According to CHGNet 0.3.0 (machine-learned potential), the (11-20) surface of Zn3S2Se [R3m] (7.7 Å film) has a surface energy γ of 0.3 J/m².
According to LDA, PdCo3Si8 [Cmmm] has a ΔEf of -0.5 eV/atom.
At the LAK level, In substituting for Sn in cubic BaSnO3 [Pm-3m] (1 in 8) (remark: doubtful: it includes the strain energy of another functional's geometry) shows a substitutional energy of 1.9 eV.
According to SevenNet-l3i5 (machine-learned potential), Sn incorporated on the Ga sublattice (Sn_Ga) (site 2 of 2) in InGa2AlAs4 [P1] (1 in 8) has a substitutional energy of 0.8 eV.
At the r2SCAN+D4 level, a sheet of As2Se3 [C2/m] (1 layer) shows an electron affinity χ of 4.3 eV.
According to HSE06@PBE, a sheet of SnGeBi4Te8 [C2/m] (1 layer) has a theoretical energy gap of 1.0 eV.
According to GGA-PBE, the (10-10) surface of wurtzite gallium arsenide [P63mc] (3.5 Å film) has an E_vac − E_VBM of 5.2 eV. When GaAs (F-43m) is measured, the ionisation energy is 5.4 eV (clean surface prepared in UHV, approximate).
At the GGA-PBEsol level, a film with its surfaces parallel to the (001) planes of barium chloride (about 9 Å thick, with I for the outermost Cl) shows an average distance from each atom to its closest neighbor of 3.069 angstrom, a separation of the outermost nuclei along the surface normal of 9.117 angstrom and a distance from a substituent to the closest unsubstituted atom of the slab of 3.350 angstrom.